DD-RSH-CAM with spin-orbit coupling predicts that monoclinic RbAg₃Te₂ in C2/m, #12 has a computed band gap of 1.16 eV.